First-principles data

regular C-C bond plus N near the SiO₂-on-4H-SiC interface, polar faces, model 4, 1.1 Å deep in 4H-SiC, interface 1, Si-face (0001) 4H-SiC/SiO₂ | HISS (remark: one site in one model; one charge is only metastable; the passivant doesn't stay bonded at the defect; the defect moves or rebonds away from this site; includes a wider rearrangement of the stack; the same calculation in HSE06 missed its lab check) | +2/+1 CTL referenced to the 4H-SiC VBM -0.15 eV